Relaxed structures from a DFT study of a Ga vacancy near the interface of Al2SiO5 on GaN(0001)

They can include metastable forms and reference structures, such as a clean host or a free molecule. Learned potentials proposed many of the starting structures, and made any amorphous part.

A periodic cell (Al30Ga74H4N75O76Si15, charge +3), relaxed in r2SCAN:
274
Lattice="11.4785 0 0 -0.4415 11.47 0 0.5053 -0.5656 23.5528" pbc="T T T"
N 0.458 1.659 0.05
N 10.292 7.858 0.048
N 7.248 8.622 0.014
N 1.007 10.143 0.024
N 8.074 5.563 0.07
N 9.38 10.875 0.061
N 2.704 3.977 0.163
Ga 8.458 0.727 0.474
Ga 5.409 1.492 0.471
Ga 2.265 2.11 0.55
Ga 7.59 3.74 0.525
Ga 4.592 4.547 0.486
Ga 1.368 5.365 0.518
Ga 3.654 7.553 0.49
Ga 5.86 9.844 0.53
Ga 10.677 3.031 0.576
Ga 9.871 6.022 0.566
Ga 6.712 6.855 0.589
Ga 0.587 8.35 0.632
Ga 2.84 10.537 0.55
Ga 8.938 9.084 0.695
Ga -0.337 11.352 0.664
N 8.481 0.694 2.473
N 5.403 1.452 2.455
N 2.322 2.165 2.526
N 7.612 3.745 2.509
N 4.553 4.516 2.523
N 1.41 5.322 2.539
N 9.831 6.048 2.549
N 3.624 7.567 2.512
N 5.853 9.891 2.511
N 2.765 10.62 2.517
N 10.698 2.997 2.58
Ga 2.758 4.005 2.559
N 6.731 6.823 2.565
N 0.569 8.34 2.578
N 8.957 9.113 2.624
N -0.337 11.381 2.625
Ga 0.548 1.711 2.959
Ga 8.909 2.463 3.141
Ga 5.847 3.217 3.124
Ga 8.047 5.537 3.149
Ga 4.956 6.314 3.131
Ga 6.716 0.191 3.159
Ga 3.672 0.908 3.196
Ga 11.14 4.788 3.165
Ga 1.902 7.081 3.19
Ga 10.278 7.829 3.204
Ga 7.16 8.611 3.176
Ga 4.09 9.352 3.157
Ga 1.032 10.117 3.205
Ga 9.346 10.905 3.206
N 6.725 0.204 5.124
N 3.653 0.889 5.101
N 8.961 2.453 5.111
N 5.843 3.221 5.095
N 11.146 4.763 5.128
N 8.039 5.522 5.121
N 4.94 6.299 5.105
N 7.162 8.616 5.136
N 4.069 9.344 5.127
N 1.884 7.063 5.151
N 10.276 7.841 5.163
N 1.001 10.128 5.161
N 9.388 10.92 5.16
N 0.857 1.753 5.315
N 1.891 2.236 5.617
Ga 8.472 0.683 5.813
Ga 5.335 1.447 5.786
Ga 7.624 3.728 5.769
Ga 9.762 6.086 5.78
Ga 6.736 6.844 5.765
Ga 3.656 7.59 5.815
Ga 0.552 8.37 5.834
Ga 8.916 9.107 5.798
Ga 5.82 9.886 5.782
Ga 2.77 10.651 5.825
Ga 10.565 3.112 5.88
Ga 4.84 4.597 5.881
Ga 1.195 5.508 5.924
Ga 11.113 11.208 5.918
N 8.492 0.684 7.745
N 5.368 1.46 7.719
N 7.593 3.727 7.708
N 4.492 4.508 7.716
N 9.831 6.03 7.708
N 6.696 6.791 7.703
N 3.642 7.562 7.742
N 8.929 9.092 7.739
N 5.822 9.867 7.729
N 11.558 -0.104 7.81
N 10.685 2.972 7.751
N 1.425 5.276 7.752
N 0.568 8.355 7.773
N 2.742 10.608 7.778
N 2.265 2.188 7.857
Ga 8.041 5.531 8.326
Ga 6.699 0.193 8.352
Ga 3.613 0.928 8.399
Ga 0.527 1.689 8.437
Ga 8.909 2.456 8.417
Ga 5.82 3.215 8.396
Ga 2.733 3.955 8.386
Ga 11.128 4.756 8.423
Ga 4.938 6.301 8.438
Ga 1.902 7.083 8.438
Ga 10.269 7.826 8.384
Ga 7.146 8.582 8.37
Ga 4.07 9.339 8.44
Ga 1.007 10.135 8.513
Ga 9.324 10.86 8.464
N 8.068 5.546 10.236
N 6.702 0.225 10.263
N 5.804 3.266 10.316
N 11.158 4.75 10.332
N 1.886 7.051 10.34
N 10.298 7.809 10.305
N 7.136 8.563 10.296
N 3.632 0.905 10.38
N 0.475 1.686 10.38
N 8.934 2.488 10.35
N 2.734 4.012 10.352
N 4.932 6.257 10.367
N 4.063 9.293 10.381
N 9.3 10.85 10.419
N 0.971 10.168 10.497
Ga 2.279 2.199 10.884
Ga 7.586 3.798 10.88
Ga 9.819 6.043 10.888
Ga 6.714 6.778 10.911
Ga 5.836 9.88 10.907
Ga 8.421 0.702 10.992
Ga 5.391 1.456 10.952
Ga 10.682 2.998 11.024
Ga 1.431 5.294 10.999
Ga 0.568 8.321 10.973
Ga 8.895 9.012 11.026
Ga 11.476 -0.07 11.085
Ga 4.488 4.507 11.07
Ga 3.634 7.527 11.14
Ga 2.815 10.591 11.139
H 9.006 8.637 12.498
O 6.055 10.363 12.598
O 2.229 2.092 12.741
O 7.568 3.83 12.717
O 9.784 5.674 12.715
O 6.836 6.402 12.684
O 8.355 1.083 12.844
O 5.454 1.817 12.798
O 0.955 8.183 12.762
O 11.091 0.369 12.92
O 11.093 3.158 12.899
O 4.153 4.16 12.921
O 1.172 5.452 12.88
O 3.564 7.057 12.9
O 3.324 10.403 12.89
Al 7.11 2.254 13.421
Al 0.62 1.782 13.533
Al 11.124 4.831 13.527
Al 8.186 5.426 13.54
Al 3.86 2.235 13.608
Al 2.156 6.644 13.82
Al 9.51 0.178 13.906
O 8.15 10.087 14.039
Si 6.46 10.083 14.099
Si 0.553 8.825 14.195
Al 6.341 7.046 14.293
O 1.331 10.213 14.439
Si 2.877 10.784 14.382
Si 4.281 4.757 14.461
O 10.493 8.867 14.486
O 3.461 0.883 14.634
O 8.116 7.024 14.63
O 5.93 8.658 14.612
O 8.807 4.463 14.884
O 5.568 5.589 14.851
Al 8.837 8.618 14.873
O 6.479 -0.264 15.147
O 7.129 2.42 15.085
O 4.09 3.242 15.14
O 2.952 5.505 15.113
O 1.173 7.553 15.092
O 0.801 1.769 15.202
O 11.211 5.265 15.292
O 9.749 0.775 15.473
O 3.559 10.279 15.845
Si 9.781 4.778 16.062
Al 0.102 6.784 16.439
O 8.63 9.191 16.454
Al 5.617 -0.368 16.637
Al 1.08 0.873 16.589
Si 6.695 2.455 16.578
O 5.332 1.536 16.848
Al 3.666 2.408 16.761
O 10.118 3.425 16.948
O 0.761 10.62 16.885
Al 9.511 1.368 17.021
O 1.755 3.537 17.033
Al 2.769 5.053 16.977
O 9.695 6.151 16.961
O 6.64 3.906 17.234
O 2.709 1.006 17.308
O 1.462 6.202 17.427
O 11.165 8.178 17.41
Al 2.661 10.663 17.389
O 7.797 1.623 17.529
O 4.024 3.908 17.741
O 3.899 6.642 17.692
O 6.709 6.823 17.726
O 6.532 10.138 17.747
Al 0.24 3.272 17.789
Si 8.142 9.708 17.846
O 11.31 1.416 17.912
Si 0.398 9.455 17.973
O 9.372 -0.272 18.229
Al 8.432 6.776 18.216
O 2.032 9.088 18.194
O 4.216 10.829 18.211
Al 2.414 7.358 18.424
Si 5.321 6.929 18.515
Al 5.572 4.102 18.582
O 8.422 8.47 18.873
Al 10.754 0.151 19.246
Al 5.446 10.09 19.205
O 11.26 10.209 19.23
O 11.339 4.091 19.31
O 8.822 5.34 19.266
O 4.963 8.322 19.313
Al 7.532 1.725 19.36
O 9.147 2.561 19.484
O 5.4 5.603 19.543
O 6.191 2.822 19.648
Si 9.72 4.114 19.694
O 7.099 0.08 19.936
O 2.077 6.972 20.03
O 10.683 0.913 20.9
O 5.36 10.05 21.083
O 1.777 -0.355 21.307
O 7.647 1.939 21.348
O 1.432 2.57 21.315
O 10.054 3.845 21.331
O 2.332 4.739 21.321
O 9.397 7.302 21.289
O 6.374 7.506 21.325
O 8.066 9.891 21.346
Al 0.436 4.242 21.422
Al 5.696 5.882 21.442
O 0.236 8.666 21.443
O 2.94 9.035 21.358
Al 9.419 2.147 21.506
O 4.611 2.652 21.457
Si 6.253 2.936 21.474
O 6.719 4.477 21.501
O 0.294 6.04 21.453
Si 2.436 6.375 21.463
O 4.069 6.677 21.496
Al 4.634 8.437 21.455
Si 6.769 10.826 21.457
Al 7.948 8.164 21.639
Al 0.827 0.991 21.722
Al 3.046 3.226 21.8
Si 10.883 7.328 21.831
Si 1.533 9.597 21.787
H 4.112 0.303 22.49
H 8.542 5.001 22.601
H 9.877 10.232 22.594
N 7.192 -0.337 23.249
N 2.325 6.554 23.348
N 9.468 1.933 23.42
N 6.342 2.686 23.41
N 4.132 0.334 23.512
N 11.678 4.182 23.459
N 5.496 5.741 23.505
N 4.651 8.74 23.463

A periodic cell (Al30Ga74H4N75O76Si15, charge +3), relaxed in r2SCAN:
274
Lattice="11.4785 0 0 -0.4415 11.47 0 0.5053 -0.5656 23.5528" pbc="T T T"
N 3.615 0.902 0.024
N 4.976 6.257 0.001
N 7.259 8.591 0.043
N 0.488 1.663 0.089
N 2.7 3.944 0.115
N 8.081 5.546 0.088
N 10.298 7.844 0.075
N 1.009 10.135 0.068
N 9.413 10.87 0.1
Ga 8.479 0.719 0.48
Ga 5.414 1.476 0.469
Ga 7.581 3.727 0.54
Ga 3.649 7.521 0.51
Ga 5.873 9.82 0.539
Ga 10.701 3.006 0.643
Ga 4.512 4.499 0.58
Ga 1.423 5.29 0.622
Ga 9.88 6.006 0.596
Ga 6.701 6.819 0.614
Ga 2.847 10.531 0.56
Ga 2.277 2.158 0.662
Ga 0.598 8.327 0.656
Ga 8.95 9.078 0.716
Ga -0.307 11.383 0.739
N 8.502 0.683 2.48
N 5.438 1.419 2.476
N 7.601 3.731 2.528
N 3.625 7.54 2.533
N 5.872 9.862 2.519
N 2.367 2.128 2.635
N 10.722 2.977 2.631
N 4.482 4.463 2.609
N 1.434 5.268 2.621
N 9.82 6.049 2.571
N 6.716 6.796 2.59
N 0.576 8.337 2.605
N 8.967 9.114 2.647
N 2.793 10.594 2.558
N 0.139 -0.052 2.696
Ga 6.758 0.155 3.149
Ga 8.919 2.459 3.148
Ga 5.838 3.202 3.144
Ga 2.72 3.933 3.137
Ga 4.118 9.304 3.15
Ga 3.729 0.864 3.177
Ga 0.601 1.745 3.226
Ga 11.125 4.787 3.198
Ga 8.04 5.52 3.168
Ga 4.94 6.267 3.16
Ga 1.898 7.059 3.211
Ga 10.283 7.825 3.22
Ga 7.175 8.579 3.186
Ga 1.038 10.118 3.221
Ga 9.379 10.909 3.22
N 6.747 0.154 5.12
N 8.917 2.461 5.118
N 5.758 3.143 5.117
N 8.011 5.501 5.137
N 4.887 6.212 5.137
N 7.179 8.571 5.15
N 4.102 9.317 5.127
N 11.088 4.81 5.154
N 1.869 7.064 5.17
N 10.286 7.863 5.176
N 1.068 10.192 5.182
N 9.437 10.951 5.179
N 0.796 1.954 5.326
N 2.473 3.699 5.308
Ga 5.277 1.321 5.682
Ga 2.871 10.69 5.749
Ga 8.487 0.692 5.79
Ga 10.578 3.097 5.81
Ga 7.546 3.712 5.758
Ga 4.509 4.434 5.806
Ga 1.3 5.369 5.827
Ga 9.755 6.091 5.774
Ga 6.68 6.779 5.757
Ga 3.642 7.554 5.794
Ga 0.572 8.384 5.822
Ga 8.94 9.124 5.787
Ga 5.857 9.839 5.769
Ga 0.165 -0.093 5.868
N 1.828 2.66 5.973
N 2.012 2.48 7.261
N 8.494 0.7 7.732
N 5.347 1.456 7.663
N 10.627 3.025 7.725
N 7.555 3.733 7.705
N 4.478 4.505 7.719
N 1.376 5.33 7.736
N 9.795 6.063 7.709
N 6.678 6.799 7.705
N 3.626 7.556 7.734
N 8.919 9.111 7.735
N 5.819 9.867 7.724
N 2.743 10.622 7.737
N 11.564 -0.082 7.789
N 0.555 8.393 7.769
Ga 6.736 0.181 8.324
Ga 0.395 1.711 8.348
Ga 8.02 5.539 8.31
Ga 8.874 2.485 8.394
Ga 5.796 3.236 8.367
Ga 2.727 4.119 8.352
Ga 11.097 4.801 8.387
Ga 4.937 6.29 8.411
Ga 1.869 7.107 8.409
Ga 10.256 7.843 8.365
Ga 7.149 8.576 8.359
Ga 4.087 9.292 8.422
Ga 9.325 10.867 8.433
Ga 3.845 0.719 8.507
Ga 0.988 10.151 8.486
N 6.694 0.233 10.237
N 8.055 5.548 10.225
N 0.502 1.711 10.277
N 8.931 2.494 10.334
N 5.795 3.261 10.299
N 2.714 3.994 10.289
N 11.144 4.766 10.307
N 1.878 7.058 10.322
N 10.29 7.82 10.29
N 7.128 8.57 10.291
N 3.632 0.911 10.373
N 4.918 6.255 10.352
N 4.056 9.3 10.366
N 9.299 10.865 10.393
N 0.972 10.179 10.475
Ga 2.268 2.211 10.867
Ga 7.582 3.805 10.87
Ga 9.804 6.054 10.871
Ga 6.703 6.78 10.897
Ga 5.835 9.884 10.902
Ga 11.476 -0.055 11.04
Ga 8.423 0.712 10.976
Ga 5.42 1.472 10.969
Ga 10.681 3.018 10.983
Ga 4.484 4.505 11.049
Ga 1.405 5.308 10.971
Ga 0.555 8.323 10.958
Ga 8.892 9.023 11.011
Ga 3.621 7.519 11.125
Ga 2.793 10.557 11.154
H 9.014 8.66 12.483
O 6.035 10.415 12.582
O 2.228 2.073 12.707
O 7.556 3.833 12.706
O 9.781 5.677 12.697
O 6.835 6.405 12.668
O 0.946 8.194 12.743
O 8.355 1.091 12.828
O 5.456 1.821 12.801
O 11.09 0.387 12.87
O 11.108 3.157 12.858
O 4.124 4.155 12.895
O 1.17 5.448 12.855
O 3.551 7.059 12.886
O 3.323 10.401 12.885
Al 7.119 2.262 13.43
Al 0.617 1.778 13.518
Al 11.118 4.829 13.51
Al 8.184 5.435 13.527
Al 3.855 2.23 13.605
Al 2.149 6.636 13.813
Al 9.506 0.173 13.888
O 8.135 10.087 14.006
Si 6.447 10.093 14.079
Si 0.54 8.822 14.182
Al 6.333 7.047 14.274
Si 4.27 4.754 14.443
O 1.329 10.205 14.428
Si 2.872 10.777 14.384
O 10.479 8.892 14.455
O 3.45 0.877 14.614
O 8.107 7.031 14.618
O 5.907 8.66 14.555
O 5.563 5.582 14.819
O 8.812 4.463 14.857
Al 8.828 8.627 14.86
O 6.475 -0.273 15.149
O 7.136 2.411 15.093
O 4.087 3.24 15.123
O 2.949 5.506 15.101
O 1.148 7.541 15.071
O 0.806 1.747 15.184
O 11.214 5.249 15.276
O 9.75 0.763 15.454
O 3.557 10.275 15.841
Si 9.783 4.757 16.046
Al 0.097 6.767 16.445
O 8.613 9.224 16.427
Al 1.082 0.857 16.581
Si 6.699 2.448 16.589
Al 5.624 -0.369 16.651
O 5.329 1.532 16.843
Al 3.656 2.414 16.768
O 10.12 3.389 16.899
O 0.768 10.605 16.878
Al 9.513 1.349 17.014
O 1.773 3.525 17.007
Al 2.78 5.055 16.986
O 9.697 6.126 16.953
O 6.64 3.902 17.235
O 2.712 0.995 17.295
O 1.464 6.198 17.427
O 11.157 8.176 17.39
Al 2.663 10.65 17.393
O 7.801 1.613 17.537
O 4.033 3.906 17.741
O 3.896 6.627 17.702
O 6.706 6.797 17.743
Al 0.244 3.259 17.756
Si 8.149 9.703 17.842
O 6.535 10.135 17.76
O 11.316 1.402 17.896
Si 0.396 9.444 17.97
O 9.384 -0.28 18.227
Al 8.432 6.747 18.228
O 2.03 9.072 18.193
O 4.219 10.815 18.214
Al 2.414 7.345 18.449
Si 5.319 6.909 18.536
Al 5.582 4.093 18.597
O 8.443 8.453 18.844
O 11.333 4.101 19.239
Al 5.447 10.072 19.218
O 11.264 10.202 19.225
Al 10.761 0.149 19.261
O 8.828 5.321 19.276
O 4.963 8.306 19.32
Al 7.548 1.722 19.385
O 9.163 2.551 19.497
O 5.387 5.589 19.564
O 6.205 2.815 19.651
Si 9.752 4.105 19.693
O 7.123 0.07 19.962
O 2.088 6.97 20.057
O 10.687 0.898 20.921
O 5.369 10.028 21.091
O 1.764 -0.366 21.335
O 1.42 2.56 21.329
O 10.106 3.836 21.329
O 2.342 4.715 21.32
O 9.411 7.274 21.307
O 7.658 1.953 21.373
O 4.618 2.595 21.445
O 6.369 7.479 21.358
O 2.943 9.042 21.395
O 8.069 9.845 21.36
Al 9.435 2.147 21.529
Si 6.247 2.923 21.502
Al 0.465 4.225 21.531
O 6.706 4.465 21.52
Al 5.675 5.859 21.487
O 0.331 6.032 21.495
Si 2.416 6.346 21.495
O 4.056 6.668 21.532
Al 4.628 8.423 21.489
O 0.241 8.656 21.474
Si 6.782 10.794 21.47
Al 7.952 8.122 21.676
Al 0.83 0.985 21.767
Al 3.056 3.193 21.797
Si 1.532 9.593 21.827
Si 10.894 7.314 21.863
H 4.07 0.339 22.555
H 8.548 4.99 22.619
H 9.946 10.225 22.633
N 7.206 -0.357 23.258
N 9.483 1.931 23.445
N 6.323 2.682 23.449
N 2.326 6.51 23.396
N 11.701 4.168 23.525
N 4.655 8.721 23.494

A periodic cell (Al30Ga74H4N75O76Si15, charge +3), relaxed in r2SCAN:
274
Lattice="11.4785 0 0 -0.4415 11.47 0 0.5053 -0.5656 23.5528" pbc="T T T"
N 4.95 6.275 0.006
N 7.219 8.605 0.045
N 3.559 0.931 0.066
N 0.434 1.657 0.067
N 2.679 3.946 0.117
N 8.065 5.558 0.082
N 10.276 7.845 0.079
N 0.983 10.137 0.071
N 9.361 10.867 0.085
Ga 8.433 0.723 0.474
Ga 5.364 1.499 0.491
Ga 7.559 3.737 0.526
Ga 3.622 7.538 0.523
Ga 5.834 9.833 0.548
Ga 10.659 3.003 0.626
Ga 4.493 4.512 0.577
Ga 1.409 5.291 0.631
Ga 9.869 6.003 0.599
Ga 6.682 6.827 0.609
Ga 2.806 10.558 0.594
Ga 2.187 2.181 0.678
Ga 0.577 8.327 0.663
Ga 8.918 9.071 0.71
Ga -0.358 11.376 0.714
N 8.435 0.683 2.472
N 5.355 1.463 2.519
N 7.589 3.748 2.509
N 5.825 9.879 2.534
N 2.195 2.172 2.65
N 10.656 2.971 2.596
N 4.481 4.489 2.598
N 1.441 5.259 2.641
N 9.832 6.031 2.574
N 6.71 6.803 2.584
N 3.602 7.578 2.553
N 0.564 8.329 2.612
N 8.93 9.083 2.637
N 2.744 10.666 2.615
N -0.382 11.371 2.653
Ga 6.685 0.182 3.145
Ga 8.873 2.458 3.146
Ga 5.843 3.244 3.146
Ga 2.743 3.928 3.146
Ga 4.931 6.301 3.146
Ga 3.595 0.993 3.162
Ga 11.132 4.75 3.197
Ga 8.045 5.53 3.16
Ga 1.884 7.052 3.233
Ga 10.266 7.81 3.217
Ga 7.136 8.589 3.186
Ga 4.064 9.358 3.172
Ga 0.984 10.12 3.223
Ga 9.302 10.881 3.198
Ga 0.433 1.681 3.292
N 6.678 0.184 5.121
N 8.922 2.439 5.112
N 5.89 3.259 5.119
N 8.07 5.534 5.13
N 4.93 6.306 5.125
N 7.138 8.602 5.15
N 11.179 4.664 5.154
N 1.876 7.008 5.194
N 10.28 7.81 5.173
N 4.024 9.422 5.157
N 0.962 10.185 5.183
N 9.33 10.876 5.152
N 3.498 1.29 5.316
N 2.834 3.614 5.313
Ga 11.521 0 5.748
Ga 10.747 2.825 5.686
Ga 8.467 0.678 5.775
Ga 5.51 1.523 5.806
Ga 7.668 3.756 5.76
Ga 4.655 4.548 5.802
Ga 1.394 5.235 5.835
Ga 9.842 6.007 5.765
Ga 6.728 6.811 5.759
Ga 3.633 7.59 5.802
Ga 0.547 8.345 5.821
Ga 8.921 9.079 5.78
Ga 5.814 9.866 5.793
Ga 2.689 10.639 5.869
N 2.915 2.392 5.97
N 2.654 2.312 7.259
N 11.581 -0.093 7.732
N 8.514 0.685 7.724
N 5.446 1.481 7.72
N 10.729 2.961 7.665
N 7.63 3.744 7.708
N 4.566 4.539 7.718
N 1.448 5.277 7.74
N 9.86 6.023 7.702
N 6.725 6.802 7.707
N 3.656 7.572 7.74
N 8.942 9.079 7.732
N 5.834 9.871 7.74
N 0.581 8.369 7.766
N 2.751 10.622 7.788
Ga 8.075 5.547 8.313
Ga 6.755 0.177 8.36
Ga 3.743 0.878 8.365
Ga 8.925 2.474 8.364
Ga 5.869 3.268 8.392
Ga 2.814 4.102 8.352
Ga 11.159 4.748 8.358
Ga 4.978 6.322 8.421
Ga 1.901 7.081 8.399
Ga 10.287 7.813 8.359
Ga 7.167 8.579 8.368
Ga 4.093 9.321 8.442
Ga 9.331 10.836 8.413
Ga 0.271 1.616 8.469
Ga 0.99 10.136 8.48
N 8.086 5.55 10.228
N 6.72 0.227 10.264
N 3.642 0.934 10.3
N 0.512 1.689 10.335
N 8.968 2.486 10.316
N 5.831 3.272 10.311
N 2.754 3.989 10.29
N 11.177 4.743 10.291
N 1.903 7.048 10.316
N 10.315 7.807 10.284
N 7.151 8.571 10.301
N 4.945 6.266 10.361
N 4.076 9.303 10.377
N 9.323 10.859 10.377
N 0.981 10.171 10.468
Ga 5.418 1.471 10.936
Ga 2.303 2.207 10.867
Ga 7.619 3.801 10.866
Ga 9.842 6.04 10.862
Ga 6.732 6.779 10.905
Ga 5.852 9.881 10.918
Ga 8.449 0.709 10.974
Ga 10.695 3.02 11.01
Ga 1.436 5.297 10.962
Ga 0.581 8.313 10.951
Ga 8.92 9.014 11.005
Ga 11.489 -0.093 11.077
Ga 4.518 4.514 11.059
Ga 3.641 7.527 11.13
Ga 2.815 10.592 11.106
H 9.073 8.696 12.483
O 6.027 10.382 12.607
O 2.242 2.073 12.707
O 7.587 3.821 12.7
O 9.804 5.662 12.691
O 6.849 6.394 12.676
O 0.947 8.184 12.741
O 8.368 1.083 12.826
O 5.458 1.818 12.78
O 11.098 0.374 12.887
O 11.12 3.151 12.873
O 4.142 4.162 12.899
O 1.189 5.44 12.85
O 3.561 7.07 12.89
O 3.31 10.462 12.855
Al 7.122 2.253 13.417
Al 0.633 1.77 13.521
Al 11.141 4.827 13.514
Al 8.205 5.427 13.522
Al 3.87 2.231 13.602
Al 2.16 6.636 13.811
Al 9.509 0.168 13.898
O 8.145 10.079 14.013
Si 6.458 10.079 14.099
Si 0.55 8.819 14.18
Al 6.356 7.037 14.288
Si 4.28 4.755 14.45
O 1.339 10.202 14.416
Si 2.875 10.792 14.368
O 10.49 8.892 14.468
O 3.452 0.89 14.626
O 8.133 7.025 14.615
O 5.931 8.646 14.593
O 5.572 5.582 14.83
O 8.807 4.458 14.862
Al 8.841 8.624 14.871
O 7.121 2.411 15.082
O 4.094 3.241 15.123
O 2.954 5.504 15.101
O 1.156 7.537 15.069
O 6.488 -0.276 15.158
O 0.806 1.744 15.186
O 11.211 5.25 15.278
O 9.746 0.763 15.462
O 3.559 10.278 15.825
Si 9.778 4.756 16.049
Al 0.097 6.766 16.441
O 8.61 9.217 16.437
Al 5.621 -0.372 16.649
Al 1.074 0.858 16.587
Si 6.691 2.449 16.581
O 5.324 1.529 16.84
Al 3.654 2.404 16.759
O 10.112 3.387 16.902
O 0.761 10.603 16.867
Al 9.505 1.357 17.016
O 1.759 3.525 17.007
Al 2.772 5.051 16.984
O 9.691 6.123 16.958
O 6.629 3.902 17.229
O 2.705 0.993 17.296
O 1.459 6.196 17.425
O 11.15 8.174 17.383
Al 2.656 10.646 17.377
O 7.792 1.617 17.533
O 4.022 3.901 17.735
O 3.888 6.625 17.698
O 6.699 6.799 17.742
Al 11.713 3.26 17.762
Si 8.137 9.703 17.848
O 6.525 10.132 17.762
O 11.307 1.402 17.9
Si 0.391 9.442 17.96
O 9.367 -0.279 18.232
Al 8.424 6.75 18.23
O 2.024 9.069 18.182
O 4.208 10.812 18.203
Al 2.407 7.343 18.448
Si 5.309 6.913 18.532
Al 5.569 4.099 18.59
O 8.431 8.454 18.854
O 11.317 4.102 19.243
Al 5.429 10.075 19.218
O 11.257 10.2 19.216
Al 10.749 0.143 19.256
O 8.815 5.327 19.284
O 4.949 8.31 19.313
Al 7.523 1.724 19.38
O 9.139 2.557 19.501
O 6.186 2.824 19.649
O 5.375 5.594 19.562
Si 9.736 4.108 19.696
O 7.081 0.075 19.957
O 2.066 6.964 20.052
O 10.666 0.897 20.909
O 5.33 10.036 21.093
O 1.748 -0.367 21.332
O 1.402 2.562 21.323
O 10.088 3.834 21.332
O 2.321 4.719 21.326
O 9.381 7.29 21.32
O 7.628 1.948 21.368
O 4.594 2.588 21.441
O 6.338 7.492 21.363
O 2.912 9.031 21.391
O 8.025 9.866 21.368
Al 9.409 2.144 21.517
Si 6.22 2.924 21.499
Al 0.448 4.228 21.534
O 6.674 4.468 21.526
Al 5.65 5.868 21.487
O 0.304 6.036 21.496
Si 2.394 6.351 21.495
O 4.032 6.674 21.534
Al 4.598 8.431 21.5
O 0.214 8.661 21.478
Si 6.736 10.812 21.476
Al 7.919 8.14 21.678
Al 0.807 0.986 21.752
Al 3.035 3.194 21.799
Si 1.509 9.593 21.83
Si 10.868 7.319 21.867
H 4.01 0.369 22.596
H 8.542 5.009 22.613
H 9.878 10.223 22.618
N 7.151 -0.342 23.269
N 9.446 1.931 23.429
N 6.297 2.69 23.448
N 2.304 6.512 23.403
N 11.687 4.167 23.526
N 4.611 8.744 23.513
